HSE06 run on Sr2TiRuO6 (strontium titanium ruthenium oxide) [I4/m, No. 87], external pressure of 5 GPa finished: total magnetic moment per atom = 0.20 μ_B/atom
MS-PBEl run on Au2CrO2 [P-3m1], -0.5% biaxial strain in the (0001) plane (remark: doubtful: the k-mesh, or the interpolation on it, may be too coarse) finished: total magnetic moment per atom = 0.54 μ_B/atom
LDA run on intermetallic CoPdNi2 [R3m, No. 160], (0001) biaxial strain, ε = +2.4% finished: total magnetic moment per atom = 0.84 μ_B/atom
GGA-PBEsol run on intermetallic FeAl [Imma, No. 74], (001) biaxial strain, ε = +3% finished: total magnetic moment per atom = 0.92 μ_B/atom
M06-SX run on BaMn2SbAs [I4mm] (remark: not the ground state) finished: total magnetic moment per atom = 1.81 μ_B/atom
GGA-PBEsol run on BaFe2O6 (barium iron oxide) [P-31m, No. 162] (remark: not the ground state) finished: total magnetic moment per atom = 0.66 μ_B/atom
BLYP run on CoNbO3 (cobalt niobium oxide) [R-3, No. 148] (remark: not the ground state) finished: total magnetic moment per atom = 0.40 μ_B/atom
HSE06 run on intermetallic TaCoCu4 [F-43m, No. 216], lattice parameters set to TaIrCu4 values (remark: doubtful: the cells may be in different spin or electronic states, so their differences needn't come from the stated change) finished: total magnetic moment per atom = 0.23 μ_B/atom